Relaxed structures from a DFT study of WOCl4 adsorbed on Si-terminated tetragonal WSi2(112) precovered with 3.2 N(CH3)2 per nm²

They can include metastable forms and reference structures, such as a clean host or a free molecule. Learned potentials proposed many of the starting structures, and made any amorphous part.

A slab (C8H24N4Si60W24), relaxed in rev-vdW-DF2 with the first 48 atoms held:
120
Lattice="12.8777 0 0 -3.2607 9.6582 0 0 0 27.5" pbc="T T F"
Si 3.079 3.092 6
Si 9.518 3.092 6
Si -0.154 6.311 6
Si 6.285 6.311 6
Si 3.051 9.531 6
Si 9.49 9.531 6
Si 5.51 2.3 6.67
Si 11.949 2.3 6.67
Si 2.276 5.519 6.67
Si 8.715 5.519 6.67
Si -0.957 8.739 6.67
Si 5.482 8.739 6.67
W 1.479 1.485 7.322
W 7.918 1.485 7.322
W 4.685 4.705 7.322
W 11.124 4.705 7.322
W 1.451 7.924 7.322
W 7.89 7.924 7.322
Si 3.887 0.671 7.973
Si 10.326 0.671 7.973
Si 0.654 3.89 7.973
Si 7.093 3.89 7.973
Si 3.86 7.109 7.973
Si 10.299 7.109 7.973
Si 3.085 3.098 8.643
Si 9.524 3.098 8.643
Si -0.148 6.317 8.643
Si 6.29 6.317 8.643
Si 3.057 9.537 8.643
Si 9.496 9.537 8.643
W 5.493 2.283 9.294
W 11.932 2.283 9.294
W 2.26 5.503 9.294
W 8.699 5.503 9.294
W -0.973 8.722 9.294
W 5.465 8.722 9.294
Si 1.462 1.468 9.946
Si 7.901 1.468 9.946
Si 4.668 4.688 9.946
Si 11.107 4.688 9.946
Si 1.435 7.907 9.946
Si 7.874 7.907 9.946
Si 3.893 0.676 10.616
Si 10.332 0.676 10.616
Si 0.66 3.896 10.616
Si 7.099 3.896 10.616
Si 3.866 7.115 10.616
Si 10.304 7.115 10.616
W 3.07 3.098 11.261
W 9.528 3.088 11.269
W -0.142 6.308 11.261
W 6.284 6.316 11.264
W 3.058 9.529 11.256
W 9.485 9.541 11.268
Si 5.508 2.307 11.877
Si 11.942 2.303 11.871
Si 2.277 5.514 11.876
Si 8.707 5.526 11.887
Si -0.963 8.745 11.889
Si 5.48 8.739 11.869
Si 1.476 1.445 12.767
Si 7.892 1.455 12.77
Si 4.659 4.665 12.81
Si 11.107 4.681 12.755
Si 1.447 7.896 12.761
Si 7.879 7.89 12.766
W 3.918 0.694 13.143
W 7.111 3.899 13.139
W 10.32 7.125 13.133
W 10.355 0.703 13.196
W 0.683 3.926 13.193
W 3.881 7.127 13.174
Si 3.082 3.022 13.871
Si 9.483 3.053 13.868
Si 6.301 6.223 13.879
Si -0.185 6.264 13.854
Si 9.511 9.432 13.892
Si 3.031 9.494 13.857
Si -0.711 2.19 14.334
Si 5.613 8.658 14.333
Si 5.702 2.249 14.509
Si 9.002 5.396 14.514
Si 2.458 5.465 14.526
Si -0.629 8.601 14.504
N 5.664 2.26 16.242
H 8.271 7.474 16.206
H 2.027 1.009 16.293
H 6.463 4.204 16.349
N 2.393 5.47 16.263
N 8.942 5.476 16.257
N -0.738 8.622 16.25
H 1.22 3.727 16.41
H 3.53 7.233 16.412
H 4.795 0.345 16.459
H 9.574 3.495 16.608
H -0.177 6.621 16.584
C 1.846 0.09 16.873
C 8.355 6.632 16.911
H -2.515 9.593 16.931
C 5.949 3.472 16.989
C -0.812 7.399 17.034
C 5.11 1.204 17.068
C 1.746 4.442 17.059
C 3.044 6.493 17.064
H -1.841 7 17.108
C 9.36 4.422 17.162
H 7.339 6.408 17.3
H 5.016 3.935 17.371
H 4.225 1.565 17.628
H 2.486 3.887 17.67
H 10.279 4.706 17.713
H 3.814 6.052 17.728
H 2.308 7.02 17.703
H 5.857 0.86 17.81
H 1.006 4.885 17.753
H 8.973 6.966 17.765
H 2.221 0.246 17.9
H 6.59 3.246 17.86
H 8.578 4.2 17.909
H -0.438 7.589 18.057
